Formula  System  Theory  Remark  Result
interstitial O2 in a-InGaZnO with In:Ga:Zn = 1:3:6  at a site next to a void, relaxing in charge state 0 to triplet O2 with one O–Zn bond of 2.32 Å and the other O not bonded to any metal  HSE06 (relaxed in HSE06)  a learned potential made the glass; not checked against measurements, and a related check on crystals missed; one site in one model  charge-state transition level (0/−) under the CBM 1.19 eV
+2 charge state of the peroxide created when holes self-trap in amorphous 4:2:3 In-Ga-Zn oxide  avg. of sites at the VB top  HISS  a learned potential made the glass; not checked against measurements, and a related check on crystals missed  charge-state transition level (2+/0) under the CBM 1.90 eV; charge-state transition level (2+/0) referenced to the VBM 1.22 eV
molecular O2 interstitial defect in amorphous InZnO (In/Zn = 1/3)  void-adjacent site whose q = 0 configuration is triplet O2 bound end-on to Zn, O–Zn = 2.27 Å, distal O not metal-bound  HSE  a learned potential made the glass; not checked against measurements, and a related check on crystals missed; one site in one model  charge-state transition level (0/−) under the CBM 0.95 eV
F_O defect in amorphous InGaZnO4  O site originally coordinated by two Ga at 1.84 and 1.88 Å and one Zn at 2.03 Å  HSE06 (relaxed in HSE06)  a learned potential made the glass; not checked against measurements; one site in one model; includes a lasting rearrangement of the glass  charge-state transition level (+/−) under the CBM -1.05 eV
F on O's site in amorphous In-Ga-Zn oxide (In:Ga:Zn = 5:1:6)  at an O site originally bonded to Ga at 1.82 Å, In at 2.15 Å, In at 2.16 Å  DD-PBE0  a learned potential made the glass; not checked against measurements; one site in one model; may include the glass's own relaxation  charge-state transition level (+/−) under the CBM -1.07 eV
interstitial O in amorphous In-Ga oxide (In:Ga = 1:1)  at a site where it rests at charge 0 as a peroxide ion, with O bonded to Ga at 1.96 Å, Ga at 2.01 Å, and O bonded to Ga at 1.89 Å  DD-PBE0  a learned potential made the glass; not checked against measurements, and a related check on crystals missed; one site in one model  charge-state transition level (0/2−) under the CBM 1.32 eV; charge-state transition level (0/2−) referenced to the VBM 2.20 eV
interstitial H in amorphous In-Ga-Zn oxide (In:Ga:Zn = 1:1:4)  156-atom sample no. 3  HISS  a learned potential made the glass; not checked against measurements  thermodynamic transition level (+1/-1) below EC (most favorable site per charge state, only hydride configurations at q = -1) -0.42 eV; E_CBM − ε(+1/-1), each charge state in its own ground-state site -0.42 eV
Ge on B's site beside a vacancy of N in free-standing monolayer h-BN  -  dielectric-dependent range-separated hybrid r2SCAN  the conduction band edge is a weakly bound state; a charge is only barely stable; such values missed their lab check  charge-state transition level (2+/+) under the CBM 7.66 eV